Calculated properties

compound  system  functional  remark  result
interstitial oxygen in amorphous InGaZnO₄  at a site where it rests at charge 0 as a peroxide ion, with O bonded to Zn at 1.94 Å, In at 2.19 Å, and O bonded to In at 2.16 Å, In at 2.20 Å, In at 2.30 Å  r²SCAN  a learned potential made the glass; not checked against measurements, and a related check on crystals missed; a single hole may be bound too weakly; one site in one model  effective correlation energy U_eff -0.25 eV
a C vacancy near the interface of SiO2 on the polar faces of 4H-SiC  1.3 Å into the 4H-SiC from interface 1, the Si face, (0001), of 4H-SiC against SiO2, at a site bonded to 4 Si  TASK  one site in one model; includes a wider rearrangement of the stack; the same calculation in HSE06 missed its lab check  effective correlation energy U_eff at charge state -1 0.06 eV